Relaxed structures from a DFT study of Re on Ti's site in TiO2 (P42/mnm)

They can include metastable forms, forms that only their symmetry keeps from distorting, and reference structures, such as a clean host or a free molecule. Many lattices were held, and may come from another functional. Learned potentials proposed many of the starting structures, and made any amorphous part.

A supercell with the defect (96 O, 1 Re and 47 Ti atoms, net moment 3 μB), relaxed in HSE06:
144
Lattice="0 9.1924 8.8595 9.1924 0 -8.8595 0 9.1924 -8.8595" pbc="T T T"
O 7.787 7.786 -14.767
O 8.303 5.494 -13.29
Ti 6.902 6.899 -13.277
O 5.495 8.301 -13.291
O 8.3 10.086 -13.276
Ti 9.186 4.591 -11.814
O 7.789 7.788 -11.81
Ti 4.592 9.192 -11.816
O 6.001 10.599 -11.809
O 7.788 12.385 -11.809
O 8.298 5.489 -10.334
Ti 6.886 6.893 -10.328
O 5.491 8.296 -10.334
O 3.706 10.086 -10.337
O 8.3 10.087 -10.332
Ti 6.9 11.5 -10.347
O 5.491 12.895 -10.335
O 8.302 14.682 -10.337
O 7.791 3.186 -8.859
Ti 4.596 4.595 -8.857
Ti 9.191 4.598 -8.862
O 6.001 6 -8.859
O 3.188 7.79 -8.859
O 7.789 7.787 -8.859
Re 0.002 9.193 -8.858
Ti 4.606 9.203 -8.861
O 6.001 10.597 -8.859
O 7.79 12.387 -8.859
Ti 4.6 13.789 -8.858
Ti 9.19 13.785 -8.86
Ti 6.886 2.288 -7.392
O 5.488 3.706 -7.381
O 3.707 5.487 -7.382
O 8.297 5.488 -7.384
Ti 2.295 6.894 -7.383
Ti 6.898 6.892 -7.38
O 5.49 8.297 -7.383
O 3.705 10.085 -7.381
O 8.3 10.087 -7.387
Ti 2.315 11.508 -7.374
Ti 6.892 11.491 -7.385
O 5.492 12.896 -7.384
O 8.302 14.682 -7.381
Ti 6.889 16.082 -7.365
O 8.277 0.916 -7.329
O 0.918 8.277 -7.329
O 5.993 1.41 -5.897
O 3.193 3.192 -5.905
O 7.784 3.2 -5.896
Ti 4.598 4.6 -5.912
Ti 9.181 4.578 -5.906
O 1.411 5.992 -5.897
O 6.002 6.001 -5.905
O 3.202 7.783 -5.897
O 7.79 7.787 -5.909
Ti 0.006 9.2 -5.865
Ti 4.589 9.181 -5.909
O 1.408 10.599 -5.907
O 6.001 10.599 -5.909
O 3.195 12.387 -5.903
O 7.788 12.386 -5.909
Ti 4.602 13.792 -5.903
O 6 15.191 -5.904
O 3.701 0.892 -4.428
Ti 6.884 2.309 -4.43
O 0.893 3.699 -4.428
O 5.491 3.703 -4.427
O 3.705 5.49 -4.427
O 8.302 5.493 -4.428
Ti 2.309 6.889 -4.421
Ti 6.899 6.9 -4.43
O 0.896 8.299 -4.416
O 5.495 8.301 -4.428
O 3.701 10.084 -4.431
O 8.3 10.086 -4.443
Ti 2.297 11.486 -4.424
Ti 6.888 11.503 -4.443
O 0.894 12.892 -4.431
O 5.491 12.896 -4.432
O 3.705 14.682 -4.433
Ti 2.309 16.08 -4.433
O 3.195 3.194 -2.956
Ti 4.595 4.595 -2.953
O 6 5.999 -2.956
O 7.787 7.786 -2.953
Ti 4.607 9.206 -2.956
Ti 9.189 9.191 -2.99
O 1.406 10.598 -2.95
O 5.994 10.603 -2.962
O 3.194 12.385 -2.955
O 7.784 12.393 -2.962
Ti 0.012 13.806 -2.956
O 1.411 15.186 -2.962
O 6.002 15.193 -2.955
O 3.202 16.976 -2.962
O 1.408 6 -2.95
O 3.194 7.786 -2.95
Ti -0.001 9.191 -2.937
Ti 4.594 13.788 -2.945
Ti 2.305 2.307 -1.488
O 0.894 3.704 -1.477
O 3.704 5.489 -1.476
Ti 2.303 6.891 -1.479
Ti 6.879 6.881 -1.48
O 0.895 8.298 -1.473
O 5.49 8.3 -1.477
O 3.705 10.088 -1.475
O 8.278 10.108 -1.529
Ti 2.295 11.494 -1.474
Ti 6.894 11.494 -1.481
O 0.899 12.897 -1.475
O 5.489 12.898 -1.478
O 3.707 14.68 -1.478
Ti 2.305 16.094 -1.472
O 0.917 17.47 -1.529
O 1.417 1.415 0
O 3.194 3.193 0
O 1.406 5.999 0.001
O 6.001 5.999 0
O 3.195 7.788 0
O 7.779 7.778 -0.001
Ti 0.001 9.191 0.002
Ti 4.582 9.181 -0.004
O 1.407 10.598 0
O 6.008 10.595 0
O 3.194 12.385 0
O 1.404 15.199 0
O 0.893 3.702 1.478
O 3.705 5.49 1.476
Ti 2.294 6.88 1.483
O 0.895 8.299 1.473
O 5.491 8.3 1.478
O 3.705 10.088 1.476
Ti 2.306 11.492 1.474
O 0.898 12.896 1.476
O 1.408 6 2.95
Ti 0.004 9.193 2.94
O 3.195 7.787 2.95
Ti 4.601 9.191 2.952
O 1.407 10.597 2.951
Ti 0.011 13.796 2.951
O 0.895 8.299 4.417
Ti 2.295 11.488 4.424
O 1.408 10.6 5.907
